* Ge3As4 (space group P63/m): r²SCAN volume per atom 27.0 A^3/atom
* Ge5SSe3Te (space group R3m): PBEsol elastic constant C13 29.79 GPa, elastic constant C33 56.56 GPa, elastic constant C44 39.93 GPa, VRH Poisson's ratio 0.227, polycrystalline longitudinal elastic wave velocity vl 4.020 km s⁻¹, transverse wave speed cT in a polycrystalline solid 2.389 km s⁻¹
* Sc2SbSe (space group No. 187): PBEsol bulk resistivity × MFP, directional mean 21.01 10⁻¹⁶ Ω m², resistivity–mean free path product in the basal plane 19.43 10⁻¹⁶ Ω m², ρλ product along [001] 25.06 10⁻¹⁶ Ω m², VRH Poisson's ratio 0.253, polycrystalline longitudinal elastic wave velocity vl 5.074 km s⁻¹, transverse wave speed cT in a polycrystalline solid 2.916 km s⁻¹
* Ir2Al2Ge (space group No. 164): HSE06 formation enthalpy -0.72 eV/atom